Q: What does r2SCAN+D4 give for VNCl4 in P-1?
A: The density ρ is 2.49 g/cm^3 and the formation energy with respect to competing phases is 290 meV/atom.